DFT (r2SCAN) gives CaCu2Si2 (space group I4/mmm) (remark: not checked against measurements) a Si-s fraction of the projected DOS at the Fermi energy of 5 %, a Si p contribution to the projected density of states at the Fermi level of 56 % and a Si d contribution to the projected density of states at the Fermi level of 1 %. DFT (r2SCAN) predicts that InPd2Hf2 (space group P4/mbm, tetragonal) (remark: not checked against measurements; the lattice has imaginary phonons at 295 K in one or more functionals) has an In-s fraction of the projected DOS at the Fermi energy of 1 % and an In p contribution to the projected density of states at the Fermi level of 11 %. DFT (r2SCAN) predicts that Al2Mg (space group I41/amd, tetragonal) (remark: not checked against measurements) has a Mg-s fraction of the projected DOS at the Fermi energy of 11 %, a Mg p contribution to the projected density of states at the Fermi level of 7 %, a Mg d contribution to the projected density of states at the Fermi level of 1 %, an Al-s fraction of the projected DOS at the Fermi energy of 19 %, an Al p contribution to the projected density of states at the Fermi level of 59 % and an Al d contribution to the projected density of states at the Fermi level of 3 %. DFT (r2SCAN) gives C49 titanium disilicide (remark: not checked against measurements) a Ti p contribution to the projected density of states at the Fermi level of 1 %, a Ti d contribution to the projected density of states at the Fermi level of 72 %, a Si-s fraction of the projected DOS at the Fermi energy of 3 %, a Si p contribution to the projected density of states at the Fermi level of 21 % and a Si d contribution to the projected density of states at the Fermi level of 4 %. DFT (r2SCAN) gives CrB-type ScSi (space group Cmcm) (remark: not checked against measurements) a Sc-s fraction of the projected DOS at the Fermi energy of 2 %, a Sc p contribution to the projected density of states at the Fermi level of 3 %, a Sc d contribution to the projected density of states at the Fermi level of 76 %, a Si-s fraction of the projected DOS at the Fermi energy of 1 %, a Si p contribution to the projected density of states at the Fermi level of 15 % and a Si d contribution to the projected density of states at the Fermi level of 2 %. DFT (r2SCAN) gives C15 YAl2 (remark: not checked against measurements) an Y-s fraction of the projected DOS at the Fermi energy of 3 %, an Y p contribution to the projected density of states at the Fermi level of 2 %, an Y d contribution to the projected density of states at the Fermi level of 56 %, an Al-s fraction of the projected DOS at the Fermi energy of 3 %, an Al p contribution to the projected density of states at the Fermi level of 35 % and an Al d contribution to the projected density of states at the Fermi level of 1 %. DFT (r2SCAN) predicts that Ni2CaP2 (space group I4/mmm, tetragonal) (remark: not checked against measurements) has a P p contribution to the projected density of states at the Fermi level of 30 % and a P d contribution to the projected density of states at the Fermi level of 1 %. DFT (r2SCAN) gives Pd2MgCa2 (space group Immm, orthorhombic) (remark: not checked against measurements) a Ca-s fraction of the projected DOS at the Fermi energy of 32 %, a Ca p contribution to the projected density of states at the Fermi level of 5 %, a Ca d contribution to the projected density of states at the Fermi level of 13 %, a Mg-s fraction of the projected DOS at the Fermi energy of 9 %, a Mg p contribution to the projected density of states at the Fermi level of 6 % and a Pd-s fraction of the projected DOS at the Fermi energy of 14 %. DFT (r2SCAN) predicts that InRuSc2 (space group P4/mmm, tetragonal) (remark: not checked against measurements) has a Sc-s fraction of the projected DOS at the Fermi energy of 3 %, a Sc p contribution to the projected density of states at the Fermi level of 2 %, a Sc d contribution to the projected density of states at the Fermi level of 49 %, a Ru-s fraction of the projected DOS at the Fermi energy of 1 %, a Ru p contribution to the projected density of states at the Fermi level of 3 % and a Ru d contribution to the projected density of states at the Fermi level of 16 %. DFT (r2SCAN) predicts that Li2PdIn (space group F-43m) (remark: not checked against measurements) has a Li-s fraction of the projected DOS at the Fermi energy of 6 %, a Li p contribution to the projected density of states at the Fermi level of 4 %, a Pd-s fraction of the projected DOS at the Fermi energy of 4 %, a Pd p contribution to the projected density of states at the Fermi level of 3 %, a Pd d contribution to the projected density of states at the Fermi level of 19 % and an In-s fraction of the projected DOS at the Fermi energy of 5 %. DFT (r2SCAN) gives 6R-calcium disilicide (space group R-3m, rhombohedral) (remark: not checked against measurements) a Ca-s fraction of the projected DOS at the Fermi energy of 4 %, a Ca p contribution to the projected density of states at the Fermi level of 1 %, a Ca d contribution to the projected density of states at the Fermi level of 28 %, a Si-s fraction of the projected DOS at the Fermi energy of 13 %, a Si p contribution to the projected density of states at the Fermi level of 45 % and a Si d contribution to the projected density of states at the Fermi level of 8 %. DFT (r2SCAN) predicts that tetragonal yttrium dicarbide (remark: not checked against measurements) has an Y d contribution to the projected density of states at the Fermi level of 55 %, a C-s fraction of the projected DOS at the Fermi energy of 3 % and a C p contribution to the projected density of states at the Fermi level of 41 %. DFT (r2SCAN) predicts that AlAgLi2 (space group F-43m, cubic) (remark: not checked against measurements) has an Al p contribution to the projected density of states at the Fermi level of 67 %. DFT (r2SCAN) gives V2GaC (space group P63/mmc) (remark: not checked against measurements) a V-s fraction of the projected DOS at the Fermi energy of 1 %, a V p contribution to the projected density of states at the Fermi level of 1 %, a V d contribution to the projected density of states at the Fermi level of 90 %, a Ga p contribution to the projected density of states at the Fermi level of 6 %, a Ga d contribution to the projected density of states at the Fermi level of 1 % and a C p contribution to the projected density of states at the Fermi level of 2 %. DFT (r2SCAN) gives C54 titanium digermanide (space group Fddd, orthorhombic) (axes labelled so that c > b > a) (remark: not checked against measurements) a Ti p contribution to the projected density of states at the Fermi level of 1 %, a Ti d contribution to the projected density of states at the Fermi level of 70 %, a Ge-s fraction of the projected DOS at the Fermi energy of 3 %, a Ge p contribution to the projected density of states at the Fermi level of 25 % and a Ge d contribution to the projected density of states at the Fermi level of 2 %. DFT (r2SCAN) gives tetragonal dimolybdenum nitride (remark: not checked against measurements; the lattice has imaginary phonons at 295 K in one or more functionals) a Mo-s fraction of the projected DOS at the Fermi energy of 1 %, a Mo p contribution to the projected density of states at the Fermi level of 2 %, a Mo d contribution to the projected density of states at the Fermi level of 89 %, a N-s fraction of the projected DOS at the Fermi energy of 1 % and a N p contribution to the projected density of states at the Fermi level of 7 %.